Calculated properties

the reactant complex of the gas-phase ligand exchange MoBr4 + BCl3 → MoBr3Cl + BBrCl2, triplet / ωB97X-D3(BJ) / Mo–Br distance (bond broken in the reaction) 2.37 Å / Mayer bond order of the Mo–Br bond broken in the reaction 1.13 / B–Cl distance (bond broken in the reaction) 1.74 Å / Mayer bond order of the B–Cl bond broken in the reaction 1.28 / Mo–Cl distance (bond formed in the reaction) 3.73 Å / Mayer bond order (MBO) of the Mo–Cl bond created during the reaction 0.04